Computed values

Calculations on PuTlNaF6 (P-31c, #163) with DFT (r2SCAN) yield a ΔE_f of -3.22 eV per atom.
With DFT (r2SCAN), we obtain for IrRhCaGe2 (I-4m2, #119) a ΔE_f of -0.81 eV per atom.
Calculations on TiEu2SbO7 (Ima2, #46) with DFT (r2SCAN) yield a ΔE_f of -2.92 eV per atom.
Calculations on UTlH2F8 (P-1, #2) with r²SCAN+rVV10 yield a ΔE_f of -2.80 eV per atom.
Calculations on CuSrBaS3 (Cmcm, #63) with r²SCAN+rVV10 yield a ΔE_f of -1.65 eV per atom.
Calculations on Ni9MgGe2 (P4/mmm, #123) with DFT (r2SCAN) yield a ΔE_f of -0.17 eV per atom.
Calculations on CrPdPt2 (P4/mmm) with DFT (r2SCAN) yield a ΔE_f of -0.34 eV per atom.
Calculations on AgLaSrS3 (Cmcm, #63) with r²SCAN+rVV10 yield a ΔE_f of -1.89 eV per atom.